In₃AlSb₄ (space group Pmm2) by DFT (PBEsol) -> highest zone-center phonon frequency of the computed cell 299.4 1/cm